Relaxed structures from a DFT study of Co on B's site in Al7BN8 (Cm)

They can include metastable forms and reference structures, such as a clean host or a free molecule. Learned potentials proposed many of the starting structures, and made any amorphous part.

A periodic cell (Al42B5CoN48, atomic moments summing to 3.6 μB), relaxed in r2SCAN with forces of up to 0.11 eV/Å left:
96
Lattice="9.7657 0 0.0055 4.8829 -9.1373 0.0027 -0.0177 0 -10.5579" pbc="T T T"
Al -0.006 0 -10.552
Al 5.002 -6.085 -10.539
N 12.897 -6.091 -10.536
Al 9.885 -3.053 -10.535
N 8.015 -3.047 -10.539
N 3.119 -0.001 -10.524
Al 5.002 0 -10.539
Al 7.366 -7.598 -9.698
N 10.394 -7.587 -9.665
Al 12.258 -7.585 -9.663
Al 7.375 -1.554 -9.665
Al 2.483 -1.541 -9.699
N 5.51 -1.549 -9.668
N 5.482 -7.632 -9.63
Al 2.485 -4.614 -9.645
N 10.369 -4.596 -9.626
N 5.486 -4.541 -9.63
Al 7.368 -4.525 -9.642
N 10.366 -1.504 -9.627
Al 4.891 -7.58 -7.861
Al 9.895 -7.577 -7.882
N 8.019 -7.511 -7.947
Al 4.945 -4.584 -7.854
N 3.137 -1.627 -7.948
Al 5.012 -1.559 -7.885
Al 9.774 -1.556 -7.858
N 12.753 -7.487 -7.805
N 3.032 -4.74 -7.797
Al 9.829 -4.553 -7.85
N 7.915 -4.399 -7.794
N 7.87 -1.653 -7.808
N 5.456 -9.136 -6.998
Co 7.412 -9.136 -7.01
N 5.542 -6.095 -6.995
N 10.597 -6.07 -7
B 12.216 -6.086 -6.999
Al 7.384 -6.033 -6.994
Al 2.501 -3.105 -6.996
N 5.714 -3.067 -7.003
B 7.333 -3.053 -7.002
N 10.424 -3.041 -6.991
N 5.488 0 -6.991
Al 7.365 -0.001 -6.973
N 12.752 -6.097 -5.394
N 7.869 -3.042 -5.396
Al 4.881 -6.095 -5.276
N 8.008 -6.092 -5.256
Al 9.889 -6.088 -5.254
Al 5.006 -3.05 -5.256
N 3.125 -3.046 -5.259
Al 9.763 -3.042 -5.272
Al 0.058 0.001 -5.218
Al 4.908 0 -5.223
N 7.958 -0.001 -5.228
N 3.027 -0.002 -5.124
N 5.499 -4.597 -4.36
Al 7.38 -4.591 -4.368
Al 2.497 -4.548 -4.371
N 10.382 -4.541 -4.357
N 5.486 -7.59 -4.342
N 10.384 -7.618 -4.338
Al 12.253 -7.632 -4.347
Al 7.37 -7.548 -4.295
Al 2.486 -1.591 -4.297
N 5.501 -1.519 -4.341
Al 7.371 -1.507 -4.349
N 10.368 -1.546 -4.34
Al 4.952 -7.623 -2.563
Al 9.84 -7.594 -2.564
Al 4.959 -4.561 -2.583
Al 9.841 -4.575 -2.58
Al 4.957 -1.543 -2.567
Al 9.836 -1.514 -2.56
N 12.805 -7.743 -2.508
N 7.923 -7.463 -2.477
N 7.925 -4.685 -2.531
N 3.044 -4.455 -2.534
N 3.04 -1.677 -2.48
N 7.924 -1.397 -2.509
N 5.709 -6.086 -1.735
B 7.35 -6.077 -1.711
N 10.434 -6.081 -1.713
Al 12.272 -6.09 -1.7
B 2.467 -3.063 -1.713
N 5.55 -3.056 -1.715
N 10.592 -3.05 -1.732
Al 7.389 -3.049 -1.702
N 0.669 0 -1.712
Al 2.509 -0.001 -1.699
N 5.706 0.001 -1.74
B 7.344 -0.002 -1.717
N 7.87 -6.059 -0.147
N 2.987 -3.08 -0.149
N 7.883 -0.001 -0.124
Al 9.77 -6.086 -0.001
Al 4.887 -3.051 -0.003

A periodic cell (Al42B5CoN48, charge +2), relaxed in r2SCAN with forces of up to 0.15 eV/Å left:
96
Lattice="9.7657 0 0.0055 4.8829 -9.1373 0.0027 -0.0177 0 -10.5579" pbc="T T T"
N 8.003 -9.134 -10.533
Al 9.884 -9.134 -10.542
Al 4.994 -6.076 -10.543
N 12.889 -6.089 -10.536
Al 9.876 -3.053 -10.541
N 8.007 -3.042 -10.537
Al 7.345 -7.616 -9.732
N 10.368 -7.583 -9.651
Al 12.249 -7.58 -9.668
Al 7.366 -1.551 -9.671
Al 2.461 -1.514 -9.731
N 5.486 -1.547 -9.653
N 5.48 -7.634 -9.64
Al 2.479 -4.611 -9.649
N 10.367 -4.589 -9.627
N 5.484 -4.54 -9.631
Al 7.362 -4.52 -9.647
N 10.362 -1.496 -9.636
N 7.97 -7.609 -7.873
Al 9.928 -7.587 -7.869
Al 4.897 -7.547 -7.89
Al 4.947 -4.577 -7.862
Al 9.83 -4.552 -7.858
Al 9.778 -1.583 -7.887
N 3.092 -1.518 -7.876
Al 5.045 -1.539 -7.872
N 12.767 -7.487 -7.802
N 3.037 -4.718 -7.802
N 7.917 -4.412 -7.799
N 7.879 -1.643 -7.803
N 5.592 -9.136 -7.003
Co 7.415 -9.128 -7.022
N 10.391 -9.132 -6.988
Al 12.253 -9.132 -6.974
N 5.531 -6.091 -6.991
N 10.588 -6.07 -6.994
B 12.211 -6.082 -6.976
Al 7.357 -6 -6.957
Al 2.476 -3.125 -6.961
N 5.703 -3.061 -7
B 7.331 -3.043 -6.981
N 10.416 -3.038 -6.988
N 12.738 -6.09 -5.402
N 7.855 -3.04 -5.405
Al 4.868 -6.085 -5.271
N 8.008 -6.088 -5.251
N 3.125 -3.045 -5.254
Al 9.751 -3.044 -5.269
N 3.012 0 -5.265
Al 4.961 -9.135 -5.186
Al 9.832 -9.135 -5.237
N 12.869 -9.134 -5.245
Al 9.888 -6.08 -5.242
Al 5.005 -3.052 -5.247
N 5.494 -4.596 -4.357
Al 7.372 -4.586 -4.354
Al 2.489 -4.545 -4.357
N 10.375 -4.534 -4.354
N 5.487 -7.583 -4.347
N 10.377 -7.623 -4.346
Al 12.258 -7.631 -4.348
Al 7.352 -7.518 -4.296
Al 2.469 -1.616 -4.299
N 5.496 -1.51 -4.349
Al 7.376 -1.499 -4.35
N 10.369 -1.548 -4.343
Al 4.948 -7.619 -2.56
Al 9.847 -7.594 -2.563
Al 4.956 -4.553 -2.578
Al 9.838 -4.578 -2.575
Al 4.963 -1.536 -2.567
Al 9.83 -1.512 -2.557
N 12.803 -7.738 -2.514
N 7.929 -7.476 -2.496
N 7.921 -4.693 -2.519
N 3.037 -4.436 -2.522
N 3.045 -1.656 -2.498
N 7.92 -1.391 -2.516
N 5.547 -9.134 -1.712
Al 7.385 -9.134 -1.709
N 10.589 -9.134 -1.736
B 12.217 -9.134 -1.723
N 5.71 -6.084 -1.736
B 7.332 -6.064 -1.722
N 10.43 -6.082 -1.712
Al 12.266 -6.087 -1.701
B 2.45 -3.067 -1.724
N 5.548 -3.047 -1.715
Al 7.384 -3.044 -1.702
N 10.593 -3.046 -1.733
N 12.745 -9.133 -0.123
N 7.87 -6.063 -0.13
N 2.987 -3.067 -0.132
Al 14.639 -9.134 0.001
Al 9.769 -6.075 -0.003
Al 4.887 -3.054 -0.007

A periodic cell (Al42B5CoN48, charge +2, atomic moments summing to 1.8 μB), relaxed in r2SCAN with forces of up to 0.12 eV/Å left:
96
Lattice="9.7657 0 0.0055 4.8829 -9.1373 0.0027 -0.0177 0 -10.5579" pbc="T T T"
Al 4.997 -6.082 -10.545
N 12.893 -6.098 -10.538
Al 9.877 -3.06 -10.544
N 8.008 -3.046 -10.536
N 3.12 -0.004 -10.522
Al 5.002 -0.002 -10.542
Al 7.348 -7.616 -9.716
Al 12.254 -7.588 -9.668
Al 2.484 -4.62 -9.655
N 5.489 -1.552 -9.652
Al 7.37 -1.556 -9.668
Al 2.462 -1.542 -9.736
N 5.481 -7.638 -9.635
N 10.37 -7.588 -9.645
N 10.37 -4.595 -9.629
N 5.484 -4.544 -9.633
Al 7.362 -4.524 -9.646
N 10.36 -1.504 -9.638
N 7.983 -7.581 -7.87
Al 9.922 -7.583 -7.863
Al 4.9 -7.545 -7.886
Al 4.946 -4.582 -7.864
Al 9.832 -4.561 -7.86
N 3.08 -1.575 -7.918
Al 5.02 -1.562 -7.877
Al 9.785 -1.597 -7.886
N 12.768 -7.501 -7.799
N 3.035 -4.741 -7.803
N 7.919 -4.41 -7.797
N 7.883 -1.649 -7.801
N 5.54 -6.091 -6.99
N 10.597 -6.076 -6.996
B 12.221 -6.087 -6.982
Al 7.37 -6.002 -6.959
Al 2.488 -3.141 -6.98
N 5.711 -3.065 -7.003
B 7.337 -3.051 -6.985
N 10.423 -3.052 -6.99
N 0.7 -0.011 -7.017
Co 2.551 -0.019 -7.01
N 5.487 -0.007 -6.993
Al 7.361 -0.008 -6.981
N 12.747 -6.092 -5.398
N 7.862 -3.039 -5.399
Al 4.876 -6.083 -5.271
Al 5.012 -3.052 -5.251
N 3.133 -3.044 -5.264
Al 9.76 -3.045 -5.27
Al 4.96 -9.132 -5.185
N 7.884 -9.105 -5.211
Al 9.829 -9.129 -5.229
N 12.869 -9.135 -5.248
N 8.017 -6.078 -5.247
Al 9.896 -6.075 -5.244
N 5.498 -4.594 -4.354
Al 7.377 -4.582 -4.35
Al 2.496 -4.545 -4.362
N 10.383 -4.532 -4.352
N 5.493 -7.583 -4.346
N 10.381 -7.621 -4.344
Al 12.262 -7.629 -4.348
Al 7.363 -7.503 -4.28
Al 2.48 -1.616 -4.3
N 5.494 -1.505 -4.349
Al 7.378 -1.501 -4.349
N 10.378 -1.544 -4.346
Al 4.949 -7.622 -2.556
Al 9.849 -7.595 -2.559
Al 4.958 -4.555 -2.576
Al 9.84 -4.579 -2.575
Al 4.963 -1.537 -2.563
Al 9.835 -1.513 -2.555
N 12.803 -7.744 -2.517
N 7.931 -7.475 -2.482
N 7.924 -4.693 -2.516
N 3.041 -4.446 -2.53
N 3.045 -1.657 -2.497
N 7.922 -1.397 -2.518
N 5.548 -9.135 -1.71
Al 7.386 -9.136 -1.698
N 10.591 -9.135 -1.735
N 5.713 -6.086 -1.737
B 7.339 -6.07 -1.713
N 10.434 -6.083 -1.711
Al 12.27 -6.091 -1.703
B 2.454 -3.079 -1.722
N 5.549 -3.048 -1.716
Al 7.385 -3.049 -1.701
N 10.593 -3.049 -1.736
B 7.338 -0.002 -1.724
N 2.986 -3.078 -0.151
N 7.872 -6.068 -0.128
N 7.864 -0.003 -0.126
Al 9.771 -6.081 -0.003
Al 4.886 -3.058 -0.009
Al 9.76 -0.001 0.001

A periodic cell (Al42B5CoN48, charge +2, atomic moments summing to 3.6 μB), relaxed in r2SCAN with forces of up to 0.19 eV/Å left:
96
Lattice="9.7657 0 0.0055 4.8829 -9.1373 0.0027 -0.0177 0 -10.5579" pbc="T T T"
Al 4.999 -6.08 -10.548
N 12.894 -6.093 -10.534
Al 9.882 -3.059 -10.543
N 8.012 -3.045 -10.537
N 3.122 -0.002 -10.525
Al 5.002 0 -10.542
Al 7.359 -7.606 -9.721
N 10.376 -7.587 -9.651
Al 12.255 -7.584 -9.669
N 5.492 -1.55 -9.655
Al 7.37 -1.555 -9.671
Al 2.476 -1.533 -9.722
N 5.484 -7.633 -9.64
Al 2.482 -4.614 -9.648
N 10.367 -4.596 -9.626
N 5.485 -4.544 -9.631
Al 7.365 -4.524 -9.647
N 10.367 -1.504 -9.636
N 7.972 -7.556 -7.906
Al 9.909 -7.585 -7.873
Al 4.89 -7.545 -7.895
Al 4.946 -4.579 -7.861
Al 9.829 -4.559 -7.856
N 3.09 -1.583 -7.905
Al 5.028 -1.552 -7.877
Al 9.771 -1.593 -7.891
N 12.759 -7.495 -7.802
N 3.032 -4.738 -7.796
N 7.914 -4.403 -7.794
N 7.874 -1.646 -7.804
N 5.535 -6.093 -6.994
N 10.591 -6.077 -6.999
B 12.22 -6.082 -6.982
Al 7.372 -6.008 -6.97
Al 2.487 -3.131 -6.972
N 5.706 -3.061 -7.003
B 7.338 -3.053 -6.991
N 10.417 -3.044 -6.989
N 0.655 -0.001 -7.022
Co 2.515 -0.001 -7.015
N 5.489 0 -6.989
Al 7.363 -0.001 -6.978
N 12.745 -6.092 -5.398
N 7.86 -3.043 -5.403
Al 4.878 -6.091 -5.271
N 8.013 -6.091 -5.253
N 3.129 -3.044 -5.255
Al 9.76 -3.046 -5.266
Al 9.825 -9.136 -5.222
Al 9.893 -6.084 -5.246
Al 5.01 -3.054 -5.25
Al 0.077 0.001 -5.19
N 3.024 -0.002 -5.189
N 7.983 -0.001 -5.245
N 5.498 -4.598 -4.358
Al 7.377 -4.59 -4.357
Al 2.496 -4.544 -4.358
N 10.38 -4.539 -4.354
N 5.493 -7.589 -4.345
N 10.385 -7.623 -4.341
Al 12.263 -7.631 -4.347
Al 7.371 -7.531 -4.29
Al 2.485 -1.606 -4.29
N 5.501 -1.515 -4.344
Al 7.381 -1.506 -4.347
N 10.374 -1.547 -4.342
Al 4.952 -7.62 -2.558
Al 9.847 -7.596 -2.559
Al 4.958 -4.56 -2.579
Al 9.84 -4.577 -2.575
Al 4.965 -1.54 -2.561
Al 9.836 -1.519 -2.554
N 12.804 -7.743 -2.515
N 7.927 -7.472 -2.487
N 7.923 -4.693 -2.525
N 3.041 -4.445 -2.526
N 3.045 -1.667 -2.488
N 7.923 -1.396 -2.514
N 10.593 -9.136 -1.735
N 5.716 -6.086 -1.738
B 7.347 -6.07 -1.715
N 10.436 -6.083 -1.713
Al 12.274 -6.088 -1.699
B 2.464 -3.07 -1.713
N 5.552 -3.054 -1.715
N 10.599 -3.051 -1.733
Al 7.39 -3.05 -1.702
N 0.667 0 -1.716
Al 2.509 0 -1.701
B 7.341 -0.001 -1.724
N 7.871 -6.064 -0.138
N 2.988 -3.078 -0.14
N 7.869 -0.002 -0.127
Al 9.771 -6.081 -0.005
Al 4.888 -3.058 -0.006
Al 0.003 -0.001 -0.002

A periodic cell (Al42B5CoN48, charge -2, atomic moments summing to 1.9 μB), relaxed in r2SCAN with forces of up to 0.21 eV/Å left:
96
Lattice="9.7657 0 0.0055 4.8829 -9.1373 0.0027 -0.0177 0 -10.5579" pbc="T T T"
Al 4.856 -3.039 -10.552
Al 9.893 -9.135 -10.536
Al 5.003 -6.082 -10.535
Al 9.739 -6.101 -10.549
N 12.896 -6.082 -10.536
N 8.01 -3.058 -10.538
Al 9.883 -3.06 -10.534
Al 0.004 -0.001 -10.542
N 3.134 -0.001 -10.538
N 10.42 -7.594 -9.676
Al 12.273 -7.583 -9.654
Al 7.386 -1.557 -9.658
Al 2.484 -1.521 -9.66
N 5.531 -1.543 -9.68
N 5.477 -7.624 -9.64
Al 7.37 -7.622 -9.647
Al 2.482 -4.602 -9.636
N 10.36 -4.604 -9.622
N 5.478 -4.535 -9.627
Al 7.365 -4.539 -9.63
N 10.359 -1.517 -9.639
N 8.08 -7.334 -8.011
N 3.191 -1.8 -8.016
Al 4.904 -7.605 -7.854
Al 9.879 -7.579 -7.886
Al 4.997 -1.557 -7.892
Al 9.778 -1.531 -7.854
N 12.747 -7.469 -7.806
N 3.025 -4.769 -7.791
Al 4.934 -4.583 -7.846
Al 9.813 -4.558 -7.842
N 7.903 -4.372 -7.783
N 7.857 -1.67 -7.81
Co 2.555 -0.024 -7.112
N 5.534 -6.092 -6.991
N 10.603 -6.068 -6.996
B 12.213 -6.097 -7.016
Al 7.382 -6.028 -6.996
Al 2.496 -3.121 -7.005
N 5.714 -3.067 -6.999
B 7.324 -3.044 -7.019
N 10.415 -3.042 -6.991
N 0.441 -0.001 -7.013
N 5.511 -0.001 -6.99
Al 7.406 0 -6.968
N 12.754 -6.094 -5.379
N 7.867 -3.042 -5.382
Al 4.878 -6.106 -5.277
Al 9.884 -6.087 -5.259
N 3.117 -3.044 -5.255
Al 4.999 -3.047 -5.26
Al 9.757 -3.03 -5.276
Al 4.956 -9.134 -5.248
Al 9.775 -9.134 -5.22
N 8.004 -6.088 -5.246
N 7.952 0.001 -5.2
N 3.075 -0.001 -5.015
N 5.493 -4.597 -4.36
Al 7.375 -4.59 -4.37
Al 2.493 -4.545 -4.375
N 10.378 -4.535 -4.359
N 5.484 -7.589 -4.334
Al 7.376 -7.574 -4.304
N 10.397 -7.602 -4.336
Al 12.258 -7.63 -4.343
Al 2.491 -1.563 -4.301
N 5.511 -1.53 -4.339
Al 7.372 -1.506 -4.347
N 10.366 -1.545 -4.337
Al 4.958 -7.623 -2.562
Al 9.834 -7.591 -2.573
Al 4.954 -4.564 -2.584
Al 9.835 -4.573 -2.583
Al 4.951 -1.544 -2.574
Al 9.841 -1.513 -2.563
N 12.808 -7.742 -2.497
N 7.919 -7.439 -2.468
N 7.924 -4.672 -2.536
N 3.042 -4.466 -2.541
N 3.036 -1.697 -2.469
N 7.927 -1.397 -2.501
Al 7.399 -9.136 -1.703
N 10.59 -9.135 -1.743
N 5.702 -6.081 -1.734
B 7.354 -6.084 -1.7
N 10.428 -6.079 -1.711
Al 12.269 -6.09 -1.697
B 2.471 -3.055 -1.706
N 5.544 -3.057 -1.713
N 10.584 -3.054 -1.732
Al 7.385 -3.049 -1.699
N 0.674 0 -1.71
B 7.35 -0.002 -1.715
N 7.858 -6.063 -0.159
N 2.975 -3.078 -0.165
N 7.895 -0.002 -0.127

A periodic cell (Al42B5CoN48, charge -2, atomic moments summing to 3.2 μB), relaxed in r2SCAN with forces of up to 0.19 eV/Å left:
96
Lattice="9.7657 0 0.0055 4.8829 -9.1373 0.0027 -0.0177 0 -10.5579" pbc="T T T"
Al -0.003 -0.005 -10.555
Al 9.871 -9.128 -10.534
Al 4.993 -6.092 -10.537
N 12.886 -6.083 -10.526
Al 9.883 -3.055 -10.544
N 3.106 -0.008 -10.512
Al 7.369 -7.603 -9.661
N 10.391 -7.583 -9.661
Al 7.37 -4.53 -9.674
Al 2.492 -1.556 -9.679
Al 7.376 -1.551 -9.698
N 5.515 -1.542 -9.685
N 5.478 -7.635 -9.629
Al 12.25 -7.575 -9.643
Al 2.486 -4.601 -9.635
N 10.369 -4.594 -9.623
N 5.484 -4.543 -9.64
N 10.368 -1.514 -9.631
N 3.143 -1.705 -7.966
Al 4.883 -7.59 -7.857
Al 9.866 -7.581 -7.876
N 8.024 -7.444 -7.947
Al 4.94 -4.581 -7.859
N 7.856 -1.654 -7.851
Al 4.987 -1.558 -7.899
Al 9.763 -1.554 -7.858
N 12.74 -7.476 -7.792
N 3.027 -4.756 -7.791
Al 9.818 -4.551 -7.845
N 7.908 -4.392 -7.836
N 5.536 -6.091 -6.999
N 10.593 -6.073 -6.996
B 12.213 -6.097 -6.996
Al 7.386 -6.014 -6.992
Al 2.494 -3.113 -6.989
N 5.701 -3.064 -7.027
B 7.329 -3.045 -7.049
N 10.412 -3.044 -6.977
N 0.484 -0.001 -7.02
Co 2.508 -0.006 -7.01
N 5.491 -0.005 -6.991
Al 7.376 -0.017 -6.966
N 7.857 -3.038 -5.517
N 12.766 -6.103 -5.385
Al 4.898 -6.091 -5.273
N 3.137 -3.045 -5.253
Al 5.025 -3.048 -5.261
N 8.004 -6.067 -5.242
Al 9.884 -6.089 -5.25
Al 9.736 -3.038 -5.239
Al 0.063 0.001 -5.238
Al 4.92 -0.007 -5.207
N 7.952 -0.024 -5.208
N 7.963 -9.132 -5.056
N 5.516 -4.593 -4.359
N 10.397 -4.552 -4.361
Al 2.505 -4.546 -4.371
N 10.39 -1.531 -4.351
N 5.489 -7.59 -4.342
Al 7.384 -7.558 -4.294
N 10.399 -7.608 -4.332
Al 12.262 -7.645 -4.339
Al 7.42 -4.525 -4.333
Al 2.506 -1.568 -4.298
Al 7.42 -1.572 -4.306
N 5.536 -1.532 -4.337
Al 4.949 -7.641 -2.564
Al 9.828 -7.579 -2.564
Al 4.985 -4.566 -2.581
Al 9.788 -4.534 -2.598
Al 9.79 -1.555 -2.585
Al 4.981 -1.535 -2.57
N 12.803 -7.697 -2.497
N 7.916 -7.496 -2.463
N 7.888 -4.816 -2.473
N 3.063 -4.452 -2.534
N 3.059 -1.692 -2.471
N 7.895 -1.263 -2.441
Al 7.443 -3.047 -1.812
N 10.572 -9.107 -1.725
B 12.228 -9.091 -1.698
N 5.688 -6.113 -1.725
B 7.348 -6.12 -1.698
N 10.42 -6.053 -1.719
Al 12.26 -6.063 -1.696
B 2.487 -3.065 -1.715
N 5.58 -3.053 -1.726
N 10.618 -3.052 -1.72
N 0.663 -0.029 -1.721
Al 2.505 -0.026 -1.697
N 3.003 -3.085 -0.154
N 12.769 -9.107 -0.097
N 7.862 -6.085 -0.133
Al 9.76 -6.085 -0.002
Al 4.904 -3.048 -0.018
N 8.031 -3.048 -0.028

A periodic cell (Al42B5CoN48, charge -4, atomic moments summing to 1.9 μB), relaxed in r2SCAN with forces of up to 0.22 eV/Å left:
96
Lattice="9.7657 0 0.0055 4.8829 -9.1373 0.0027 -0.0177 0 -10.5579" pbc="T T T"
Al -0.006 -0.005 -10.551
Al 9.865 -9.122 -10.535
Al 4.984 -6.097 -10.534
N 12.875 -6.073 -10.518
N 3.107 -0.011 -10.522
N 10.4 -7.585 -9.657
Al 7.368 -4.54 -9.698
Al 2.483 -1.536 -9.658
N 5.527 -1.535 -9.701
Al 7.386 -1.55 -9.726
N 5.465 -7.632 -9.625
Al 7.362 -7.639 -9.603
Al 12.255 -7.568 -9.624
Al 2.486 -4.583 -9.628
N 10.367 -4.594 -9.623
N 5.477 -4.542 -9.647
N 10.358 -1.522 -9.638
N 8.063 -7.356 -7.955
N 3.184 -1.802 -8.008
Al 9.865 -7.581 -7.867
Al 4.935 -4.578 -7.863
N 7.901 -4.387 -7.865
N 7.857 -1.655 -7.888
Al 4.998 -1.562 -7.91
Al 9.771 -1.545 -7.853
Al 4.895 -7.599 -7.843
N 12.739 -7.465 -7.779
N 3.024 -4.765 -7.783
Al 9.807 -4.553 -7.844
B 7.338 -3.044 -7.086
Co 2.54 -0.07 -7.115
N 5.537 -6.083 -6.995
N 10.601 -6.07 -6.99
B 12.218 -6.102 -6.995
Al 7.39 -5.998 -6.978
Al 2.491 -3.12 -6.982
N 5.699 -3.068 -7.044
N 10.41 -3.051 -6.971
N 0.415 -0.002 -7.014
N 5.515 -0.01 -6.995
Al 7.413 -0.033 -6.956
N 7.847 -3.034 -5.606
N 12.775 -6.104 -5.374
Al 4.908 -6.086 -5.265
Al 5.04 -3.044 -5.27
Al 9.88 -6.085 -5.247
N 8.004 -6.033 -5.22
N 3.144 -3.048 -5.248
Al 9.707 -3.034 -5.22
Al 0.071 -0.002 -5.241
Al 4.919 -0.009 -5.212
N 7.952 -0.043 -5.178
N 7.982 -9.123 -5.014
N 5.524 -4.585 -4.358
N 10.409 -4.557 -4.362
Al 2.511 -4.546 -4.36
Al 12.263 -7.652 -4.333
N 5.485 -7.587 -4.335
Al 7.385 -7.553 -4.301
N 10.4 -7.604 -4.329
Al 7.451 -4.446 -4.285
Al 2.51 -1.554 -4.303
Al 7.449 -1.639 -4.268
N 5.543 -1.534 -4.338
N 10.398 -1.526 -4.349
Al 4.938 -7.647 -2.559
Al 9.811 -7.568 -2.564
Al 5 -4.572 -2.58
Al 9.737 -4.504 -2.61
Al 9.743 -1.584 -2.597
Al 4.992 -1.53 -2.573
N 12.794 -7.666 -2.491
N 7.904 -7.515 -2.457
N 3.074 -4.451 -2.53
N 3.063 -1.701 -2.469
N 7.859 -4.901 -2.423
N 7.869 -1.179 -2.398
Al 7.474 -3.049 -1.905
N 10.557 -9.086 -1.722
B 12.222 -9.059 -1.687
B 7.35 -6.158 -1.677
N 5.667 -6.131 -1.714
N 10.407 -6.037 -1.718
Al 12.249 -6.043 -1.693
B 2.491 -3.057 -1.71
N 5.587 -3.053 -1.733
N 10.633 -3.055 -1.716
N 0.651 -0.042 -1.723
Al 2.498 -0.039 -1.705
N 3.005 -3.075 -0.158
N 12.77 -9.082 -0.082
N 7.85 -6.12 -0.114
N 8.031 -3.055 -0.064
Al 9.746 -6.094 0.005
Al 9.896 -3.057 0.005
Al 4.907 -3.04 -0.027

A periodic cell (Al42B5CoN48, charge -3, atomic moments summing to 2.4 μB), relaxed in r2SCAN with forces of up to 0.20 eV/Å left:
96
Lattice="9.7657 0 0.0055 4.8829 -9.1373 0.0027 -0.0177 0 -10.5579" pbc="T T T"
Al 4.849 -3.039 -10.552
Al 4.88 -9.134 -10.547
N 8.003 -9.132 -10.531
Al 4.999 -6.08 -10.545
N 8.002 -3.063 -10.526
Al 9.875 -3.048 -10.531
Al 4.995 -0.008 -10.539
N 10.414 -7.6 -9.685
Al 12.27 -7.585 -9.691
Al 2.484 -4.598 -9.669
N 5.526 -1.547 -9.668
N 5.472 -7.619 -9.641
Al 7.366 -7.618 -9.646
N 10.36 -4.599 -9.635
N 5.481 -4.538 -9.626
Al 7.367 -4.549 -9.627
Al 7.379 -1.564 -9.642
Al 2.48 -1.503 -9.626
N 10.35 -1.507 -9.63
N 8.07 -7.335 -8.004
N 3.189 -1.794 -7.982
Al 4.894 -7.594 -7.856
Al 9.876 -7.576 -7.896
Al 9.816 -4.561 -7.853
Al 4.993 -1.559 -7.88
N 12.742 -7.476 -7.847
N 3.022 -4.759 -7.83
Al 4.929 -4.581 -7.846
N 7.907 -4.372 -7.78
N 7.86 -1.672 -7.795
Al 9.782 -1.535 -7.846
Co 2.534 0 -7.14
N 5.31 -9.132 -7.012
N 10.395 -9.133 -6.991
Al 12.29 -9.123 -6.962
N 5.53 -6.086 -6.982
N 10.592 -6.069 -7.018
B 12.218 -6.098 -7.048
Al 7.377 -6.022 -6.986
Al 2.502 -3.133 -6.99
N 5.719 -3.067 -6.993
N 10.419 -3.052 -6.994
B 7.334 -3.04 -7.003
N 12.742 -6.099 -5.508
N 7.885 -3.037 -5.378
Al 9.903 -6.093 -5.262
Al 4.999 -3.047 -5.254
Al 9.781 -3.042 -5.269
Al 4.956 -9.136 -5.243
Al 9.788 -9.13 -5.217
N 12.836 -9.113 -5.19
Al 4.854 -6.104 -5.249
N 8.016 -6.087 -5.245
N 3.12 -3.078 -5.236
N 3.086 -0.006 -5.024
N 5.511 -4.586 -4.364
Al 7.385 -4.591 -4.362
N 10.396 -4.546 -4.356
N 5.5 -7.602 -4.346
Al 7.386 -7.579 -4.306
N 10.417 -7.604 -4.336
Al 12.299 -7.566 -4.303
Al 2.534 -4.616 -4.33
Al 2.497 -1.572 -4.306
N 5.516 -1.53 -4.335
Al 7.377 -1.492 -4.341
N 10.367 -1.548 -4.333
Al 4.906 -7.584 -2.584
Al 9.855 -7.599 -2.572
Al 4.903 -4.6 -2.6
Al 9.859 -4.571 -2.579
Al 4.937 -1.559 -2.57
Al 9.832 -1.5 -2.558
N 7.934 -7.439 -2.471
N 7.939 -4.683 -2.528
N 3.005 -4.326 -2.469
N 3.025 -1.654 -2.468
N 7.92 -1.44 -2.495
N 12.776 -7.873 -2.436
Al 12.318 -6.091 -1.803
N 5.543 -9.11 -1.717
Al 7.388 -9.115 -1.703
N 5.727 -6.081 -1.724
B 7.368 -6.083 -1.705
N 10.454 -6.082 -1.72
N 5.531 -3.081 -1.716
Al 7.373 -3.074 -1.692
B 2.468 -3.017 -1.693
N 10.564 -3.029 -1.721
N 5.688 -0.028 -1.735
B 7.343 -0.047 -1.7
N 7.874 -6.064 -0.157
N 2.968 -3.043 -0.137
N 7.889 -0.032 -0.105
Al 9.774 -6.102 -0.007
N 12.912 -6.081 -0.025
